Calculated properties

half-Heusler LiCdAs (F$\bar{4}$3m, No. 216); HSE06; calculated minimum direct band gap 0.74 eV
tetragonal RbPd$_{5}$Pb$_{3}$ (P4/mmm, No. 123); r2SCAN; calculated bandgap 0.00 eV